Simulation summary

| Compound | Symmetry | Functional | Magnetisation [T] |
|---|---|---|---|
| CuIrF<sub>6</sub> | P-1 | r2SCAN | 0.24 |